Formula  System  Functional  Remark  Result
Cl_O defect in a-In-Zn-O (In/Zn = 2/1)  in place of an O atom that was bonded to Zn at 2.07 and 2.10 Å and In at 2.17 and 2.32 Å, Fermi level at the bottom of the conduction band, with 1/2 Cl2 and 1/2 O2 as references  DFT (r2SCAN)  a learned potential made the glass; not checked against measurements; one site in one model; in a larger cell the conduction band may take its electrons; includes a lasting rearrangement of the glass  energy required to form the defect in charge state -1 3.90 eV
gaseous V(O)Me  name: methyloxovanadium  binary-encounter-Bethe (BEB) theory on Hartree-Fock orbitals with an ωB97M-V threshold  not checked against measurements; Hartree-Fock's electronic state may differ from DFT's  ⟨σ_ion v⟩ for Maxwellian electrons at kT_e = 2 eV 3e-16 m³/s; ⟨σ_ion v⟩ for Maxwellian electrons at kT_e = 3 eV 2.1e-15 m³/s; ⟨σ_ion v⟩ for Maxwellian electrons at kT_e = 5 eV 1.2e-14 m³/s; ⟨σ_ion v⟩ for Maxwellian electrons at kT_e = 10 eV 6e-14 m³/s
Si0.5Ge0.5(100)-(2×1) with its dimer atoms each bearing one Cl  etch step (*Si)2GeCl2 + Cl2(g) → (*Si)GeCl3 + *SiCl (Cl2 breaking the Ge-Si back bond; once the site has reacted with 1 Cl2), reactant-state bonds at one Ge centre: r(Ge–Cl) = 2.14/2.24 Å, r(Ge–Si) = 2.37/2.46 Å, cell area = 1.22 nm²  rev-vdW-DF2//r²SCAN+rVV10  not checked against measurements; includes the strain of a crowded layer; one random arrangement of the alloy  pre-reaction adsorption energy, negative for a bound state -0.19 eV; ΔE from the separated reactants to the product -2.23 eV
amorphous Si3N4 with 4.3 NH2 and 4.3 NH per nm²  reaction Ru(tmm)(CO)3 → Ru(tmm)(CO)2* + CO (Ru(tmm)(CO)3 = tricarbonyl(trimethylenemethane)ruthenium) at a full inhibitor layer of benzotriazole (bound by benzotriazole + NH2* → C6H4N3* + NH3; 3.4 per nm²), less one molecule per cell,, 1.16 nm² cell  r²SCAN+rVV10  an unconfirmed saddle; one patch of a glass that a learned potential made; the slab has a lower form  transition-state Ru–N distance (reacting atoms) 3.00 Å; transition-state Ru–C distance (reacting atoms) 2.90 Å